DFT results

| formula | symmetry | system | method | remark | result |
|---|---|---|---|---|---|
| sanbornite (barium disilicate) | - | (100)-oriented surface, outermost layer Ba, subsurface 2 O, from the bulk band edges | r2SCAN | - | ionization energy 5.22 eV |
| CoNiAl2 | P4/mmm | (100) surface, ending in half a plane of Al over CoNi | r2SCAN | - | outer atoms move out from slab middle (Al) -0.16 Å |
| Lu₃AlO₆ | R3̄, rhombohedral | (112̄0)-oriented surface, outermost layer half a layer of O, subsurface O and 2 Lu, from the bulk band edges | r2SCAN | - | electron affinity 0.72 eV |
| Sr₂InTaO₆ | C2/m, monoclinic | vacant In site | HSE06 | further charges may be stable | transition level above valence band (+3/+1) 1.22 eV; transition level below conduction band (+3/+1) 4.50 eV; transition level above valence band (+1/-3) 1.56 eV; transition level below conduction band (+1/-3) 4.16 eV |
| TlAgTe | Pnma | (001) surface, ending in Tl over Te, from the bulk band edges | r²SCAN+rVV10 | - | ionization energy 4.20 eV |
| ordered Hf₀.₅Zr₀.₅O₂ | Pc, monoclinic | pair made of a vacant Zr site and a H interstitial, an ordered alloy | HSE06 | the host may rearrange around v_Zr–H_i(0) | transition level above valence band (0/-1) 1.59 eV; transition level below conduction band (0/-1) 4.00 eV |
| ZrO2 | Pca21 | interstitial Fe, in the growth that favours it most | r²SCAN with HSE06 band edges | further charges may be stable | formation energy with Fermi level in mid gap 2.90 eV |
| Cu₂ZnSiTe₂S₂ | C2, monoclinic | Mg dopant on a Cu site, in the growth that favours it most | r²SCAN with HSE06 band edges | - | formation energy with Fermi level at valence band top (charge +1) 0.33 eV; formation energy with Fermi level at valence band top (charge 0) 2.09 eV; formation energy with Fermi level at valence band top (charge -1) 4.07 eV |
| 4H-SiC | P63mc | Si on C's site next to interstitial N | HSE06 | Si_C–N_i(0) is lower with its parts further apart; Si_C–N_i can rearrange into a lower defect | metastable transition level above valence band (+1/0) 2.31 eV; metastable transition level below conduction band (+1/0) 0.83 eV; metastable transition level above valence band (0/-1) 2.28 eV; metastable transition level below conduction band (0/-1) 0.86 eV |
| Rb₄Au₇Sn₂ | R3̄m, rhombohedral | (101̄1)-oriented surface, outermost layer RbAu, subsurface 2 Au and, on the other side, outermost layer Au, subsurface RbAu | r2SCAN | - | mean surface energy 0.45 J/m²; mean tensile surface stress averaged over directions 0.1 N/m |
| silicon nitride | P6₃/m, hexagonal | Oᵢ migration, β-phase, neutral charge state | r2SCAN | - | migration barrier (along [0 0 1]) 1.11 eV; upper bound on the migration barrier (in all three dimensions) 1.52 eV |
| MnPt₂Cu | P4/mmm, tetragonal | (111)-oriented surface, outermost layer MnPt₂Cu, subsurface MnPt₂Cu | r2SCAN | - | outer atoms move out from slab middle (Mn) 0.05 Å; outer atoms move out from slab middle (Pt) -0.05 Å; outer atoms move out from slab middle (Cu) -0.03 Å |
| LaRhAs | I41md | (101) surface, ending in La over As | r2SCAN | - | work function 2.74 eV |
| GeAsS | Pnna, orthorhombic | vacant S site | DD-RSH-CAM | further charges may be stable | transition level above valence band (+2/0) 0.36 eV; transition level below conduction band (+2/0) 2.47 eV; transition level above valence band (0/-1) 2.07 eV; transition level below conduction band (0/-1) 0.75 eV; transition level above valence band (-1/-2) 2.56 eV; transition level below conduction band (-1/-2) 0.27 eV |
| Cu2ZnSiSe2S2 | C2 | N on Se's site | HSE06 | further charges may be stable | transition level above valence band (0/-1) 0.38 eV; transition level below conduction band (0/-1) 1.68 eV |
| hexagonal Ga2S3 | P61 | Sn on Ga's site, site 6a at 0.01 0.33 0 | HSE06 | further charges may be stable | transition level above valence band (+1/-1) 1.82 eV; transition level below conduction band (+1/-1) 1.11 eV |
| La₄Si₂O₇S₃ | I4₁/amd, tetragonal | neutral vacant O site, site 8e at 0 0.25 0.14, O-rich | r2SCAN | - | formation energy 5.89 eV |
| Ca₂Ni₇GaP₃ | I4̄m2, tetragonal | Ca vacancy diffusion, path: the easiest | r²SCAN on a learned potential's paths | - | migration barrier 0.86 eV |
| SnGe₆Te₈ | R3̄, rhombohedral | - | r²SCAN+rVV10 | - | layer electron affinity 4.95 eV; layer thickness between outermost nuclei 3.33 Å; layer strain when freed -0.7 %; layer spacing in the crystal 5.65 Å; shortest contact between layers 3.79 Å |
| In₃Sn | P4/mmm, tetragonal | (001)-oriented surface, outermost layer InSn, subsurface 2 In | r2SCAN | - | work function 4.14 eV |
| ZrCuSiP | P4/nmm, tetragonal | dilute Sb impurity | r2SCAN | it replaces Si; with a chemical potential of 0.0 eV for the replaced atom | heat of solution from its element 1.02 eV |
| Li₂MgBr₄ | Cmmm, orthorhombic | vacant Br site, site 4g at 0.26 0 0, in the growth that favours it most | r²SCAN with HSE06 band edges | - | formation energy with Fermi level in mid gap 0.01 eV |
| rock salt lead(II) telluride | - | Pb on the Te site | r²SCAN+rVV10 with HSE06 band edges | - | emission width at 300 K (electron capture at charge -1) 0.19 eV |
| cubic scandia | - | pair made of a F dopant on an O site and a N dopant on an O site | PBE0 | - | transition level above valence band (+3/+2) 2.01 eV; transition level above valence band (+2/+1) 2.05 eV; transition level above valence band (+1/0) 2.34 eV; transition level above valence band (0/-1) 5.96 eV; transition level above valence band (-1/-2) 6.03 eV |
| V₅Ge₃ | P6₃/mcm, hexagonal | (101̄0)-oriented surface, outermost layer Ge, subsurface V | r2SCAN | - | outer atoms move out from slab middle (Ge) 0.07 Å |
| ordered AgIn₀.₅Al₀.₅Se₂ | I4̄, tetragonal | In on the Al site, in the growth that favours it most | r²SCAN+rVV10 with HSE06 band edges | - | formation energy with Fermi level at valence band top (charge +1) 0.31 eV; formation energy with Fermi level at valence band top (charge 0) 0.09 eV |
| CuMg2GaSe4 | I-42m | Zn on Ga's site | HSE06 | further charges may be stable | transition level above valence band (0/-1) 0.40 eV; transition level below conduction band (0/-1) 1.81 eV |
| Al2(SO4)(OH)3Cl·6H2O | C2/c | (11-1) surface, ending in O (out of OH2) over H, 2 H (out of OH2) and H, from the bulk band edges | HSE06 | - | electron affinity 1.35 eV |
| scandium sesquisulfide | Fddd, orthorhombic | Sc vacancy diffusion, ion charge: 3, path: the easiest | r²SCAN on a learned potential's paths | - | migration barrier 1.12 eV |
| ordered Cd₀.₈Zn₀.₂Te | R3m, rhombohedral | (112̄0)-oriented surface, outermost layer Cd₄ZnTe₅, subsurface Cd₄ZnTe₅ | r²SCAN+rVV10 | - | outer atoms move out from slab middle (Zn) -0.84 Å |
| C17H17ClN2O3 | P-1 | Cl vacancy | HSE06 | - | transition level above valence band (0/-1) 2.40 eV; transition level below conduction band (0/-1) 1.08 eV |
| NdIrSi | P2₁3, cubic | (100)-oriented surface, outermost layer Si, subsurface Nd | r2SCAN | - | tensile surface stress averaged over directions 0.9 N/m |